First-principles data

Formula  Space group  Case  Method  Length of lattice vector a [Å]  Lattice constant c [Å]  Calculated density [g/cm³]  Average distance from each atom to its closest neighbor [Å]  Smallest first-neighbour distance of magnesium [Å]  Maximum distance from Mg to its first-shell neighbors [Å]
MgCdC<sub>2</sub>S<sub>6</sub>  R-3  under biaxial strain of +1% in the (0001) plane  r2SCAN meta-GGA  5.999  18.66  3.024  1.898  2.604  2.604